First-principles data

RPBE on rescaled r2SCAN geometries run on NiSi (nickel silicide) (space group No. 62), pair formed by an off-center O_Ni substitutional defect and an interstitial H atom, MnP prototype, 96-site cell, d = 2.32 Å, non-overlapping host neighbour shells, H neighbours: 2 Ni + 1 Si, O neighbours: 3 Si (remark: not checked against measurements; may include binding to the vacancy beside O) finished: binding energy (positive for attraction) = 0.319 eV
r²SCAN run on amorphous In-Ga-Zn-O (In:Ga:Zn = 3:2:1), In atom (bonded to 6 O; to 5 O without the defect; 2.54 Å from the defect) at an O vacancy (charge +2; the missing O was bonded to 2 In and 1 Ga; nearest metals Ga at 2.3 Å, In at 2.5 Å, In at 2.6 Å, Zn at 2.9 Å and In at 3.1 Å) (remark: not checked against measurements; a learned potential made the glass; without the cell's charged background, about 0.2 eV higher per unit of positive charge; with the core hole its sign may differ) finished: In 1s binding energy shift without final-state effects, relative to the In average in the defect-free film = 0.19 eV, initial-state In 1s core-level binding energy shift relative to the same atom in the defect-free structure = -0.40 eV